{"compound": "Mg2Si", "space_group": "Fm-3m", "system": "+1% biaxial strain in the (110) plane", "method": "SevenNet-0+D3(BJ) (machine-learned potential)", "E_strained − E_unstrained [meV atom⁻¹]": 1.282, "average in-plane stress (σxx + σyy)/2 (tensile > 0) [GPa]": 0.978}
{"compound": "Zn3CoN", "space_group": "P4/mmm", "system": "-2% uniaxial deformation along [001]", "method": "SevenNet-0 (machine-learned potential)", "E_strained − E_unstrained [meV atom⁻¹]": 2.457, "uniaxial stress σ (positive in tension) [GPa]": -3.126}
{"compound": "SrZrO3", "space_group": "Pnma", "system": "-1% biaxial strain in the (001) plane", "method": "rigid-ion Morse (force field)", "E_strained − E_unstrained [meV atom⁻¹]": 2.619, "average in-plane stress (σxx + σyy)/2 (tensile > 0) [GPa]": -3.026}
{"compound": "TiPtSi", "space_group": "F-43m", "system": "+3% biaxial strain parallel to (110)", "method": "PBEsol", "E_strained − E_unstrained [meV atom⁻¹]": 26.00, "average in-plane stress (σxx + σyy)/2 (tensile > 0) [GPa]": 8.188}
{"compound": "MgHg3SSe2Te", "space_group": "Cm", "system": "+1.2% biaxial strain parallel to (100)", "method": "r2SCAN", "E_strained − E_unstrained [meV atom⁻¹]": 2.077, "average in-plane stress (σxx + σyy)/2 (tensile > 0) [GPa]": 0.946}
{"compound": "CuAlSTe", "space_group": "Cc", "system": "+3% biaxial strain parallel to (001)", "method": "PBEsol", "E_strained − E_unstrained [meV atom⁻¹]": 8.988, "average in-plane stress (σxx + σyy)/2 (tensile > 0) [GPa]": 2.126}
{"compound": "fluorite-type BaF2", "system": "-0.8% biaxial strain parallel to (110)", "method": "optB88-vdW", "E_strained − E_unstrained [meV atom⁻¹]": 0.948, "average in-plane stress (σxx + σyy)/2 (tensile > 0) [GPa]": -0.778}
{"compound": "Sr2OIBr", "space_group": "Ima2", "system": "-0.75% biaxial strain parallel to (100)", "method": "MACE-MPA-0 (machine-learned potential)", "E_strained − E_unstrained [meV atom⁻¹]": 0.564, "average in-plane stress (σxx + σyy)/2 (tensile > 0) [GPa]": -0.393}
{"compound": "HgCdC4N4S4", "space_group": "I-4", "system": "-3% uniaxial deformation along [100]", "method": "PBEsol", "E_strained − E_unstrained [meV atom⁻¹]": 0.907, "uniaxial stress σ (positive in tension) [GPa]": -0.411}
{"compound": "Sr2IrH5", "space_group": "I4mm", "system": "+3.6% uniaxial deformation along [001]", "method": "PBEsol", "E_strained − E_unstrained [meV atom⁻¹]": 4.062, "uniaxial stress σ (positive in tension) [GPa]": 2.945}
{"compound": "MgZnO2", "space_group": "Pmn21", "system": "+0.8% biaxial strain in the (001) plane", "method": "r2SCAN", "E_strained − E_unstrained [meV atom⁻¹]": 0.635, "average in-plane stress (σxx + σyy)/2 (tensile > 0) [GPa]": 1.058}
{"compound": "GaAl4N2P3", "space_group": "I-4m2", "system": "-1.6% biaxial strain in the (001) plane", "method": "SG4", "E_strained − E_unstrained [meV atom⁻¹]": 3.834, "average in-plane stress (σxx + σyy)/2 (tensile > 0) [GPa]": -2.449}
{"compound": "delafossite CuGaO2", "space_group": "R-3m", "system": "+1.6% uniaxial deformation along [0001]", "method": "LDA", "E_strained − E_unstrained [meV atom⁻¹]": 3.869, "uniaxial stress σ (positive in tension) [GPa]": 7.389}
{"compound": "TiRh2", "space_group": "Cmmm", "system": "(001) biaxial strain, ε∥ = +1%, ε⊥ = 0", "method": "PET-OMAD-S (machine-learned potential)", "E_strained − E_unstrained [meV atom⁻¹]": 4.105, "average in-plane stress (σxx + σyy)/2 (tensile > 0) [GPa]": 4.598}
{"compound": "chalcopyrite ZnGeP2", "space_group": "I-42d", "system": "under +2.25% shear between [100] and [001]", "method": "PBEsol", "E_strained − E_unstrained [meV atom⁻¹]": 2.056, "shearing stress (τ) [GPa]": 1.487}
{"compound": "Al3As2Sb", "space_group": "Imm2", "system": "(010) biaxial strain, ε∥ = +4.5%, ε⊥ = 0", "method": "PBEsol", "E_strained − E_unstrained [meV atom⁻¹]": 44.33, "average in-plane stress (σxx + σyy)/2 (tensile > 0) [GPa]": 5.801}
{"compound": "GaAlB2N4", "space_group": "Amm2", "system": "-0.75% biaxial strain parallel to (001)", "method": "PET-OMat-S (machine-learned potential)", "E_strained − E_unstrained [meV atom⁻¹]": 1.362, "average in-plane stress (σxx + σyy)/2 (tensile > 0) [GPa]": -3.502}
{"compound": "PbNb2O6", "space_group": "C2/m", "system": "+1.5% biaxial strain parallel to (001)", "method": "MACE-MPA-0 (machine-learned potential)", "E_strained − E_unstrained [meV atom⁻¹]": 3.646, "average in-plane stress (σxx + σyy)/2 (tensile > 0) [GPa]": 2.523}
{"compound": "Sn3GeSe4", "space_group": "Pm", "system": "-2.25% uniaxial strain along [010]", "method": "LDA", "E_strained − E_unstrained [meV atom⁻¹]": 2.367, "uniaxial stress σ (positive in tension) [GPa]": -1.357}
{"compound": "HfZr4S3Se7", "space_group": "P3m1", "system": "+3% uniaxial strain along [11-20], other dimensions held", "method": "rVV10", "E_strained − E_unstrained [meV atom⁻¹]": 7.671, "uniaxial stress σ (positive in tension) [GPa]": 3.164}
{"compound": "Ag2ZnSiSSe3", "space_group": "Cm", "system": "-0.8% biaxial strain in the (100) plane", "method": "PBEsol", "E_strained − E_unstrained [meV atom⁻¹]": 0.929, "average in-plane stress (σxx + σyy)/2 (tensile > 0) [GPa]": -0.816}
{"compound": "TaMoVCrC2", "space_group": "P4mm", "system": "+1% uniaxial strain along [110]", "method": "PET-OMat-S (machine-learned potential)", "E_strained − E_unstrained [meV atom⁻¹]": 1.780, "uniaxial stress σ (positive in tension) [GPa]": 4.815}
{"compound": "CsRbH4N2", "space_group": "Pm", "system": "(001) biaxial strain, ε∥ = +3%, ε⊥ = 0", "method": "r2SCAN", "E_strained − E_unstrained [meV atom⁻¹]": 2.371, "average in-plane stress (σxx + σyy)/2 (tensile > 0) [GPa]": 0.625}
{"compound": "Cu2SiS3", "space_group": "Imm2", "system": "-1.5% biaxial strain parallel to (010)", "method": "r2SCAN", "E_strained − E_unstrained [meV atom⁻¹]": 4.111, "average in-plane stress (σxx + σyy)/2 (tensile > 0) [GPa]": -2.554}